## K2AuBr2Cl2 in #65, biaxial ε∥ = -1%, (001) plane
GGA-PBEsol results
lowest q = 0 optical phonon frequency ν_opt (minus sign if imaginary): 48.96 cm-1

## RhCuAl2 intermetallic in #225
GGA-PBEsol results
K0: 170 GPa

## Ga2AlP2Bi in #44
BEEF-vdW results
mean atomic volume: 24.7 Å^3/atom

## chalcopyrite-type ZnSiP2
HSE12s results
theoretical Eg: 1.99 eV
experiment: band gap = 2.13 eV (77 K, pseudodirect, possibly indirect or defect-related; E perpendicular to c, absorption)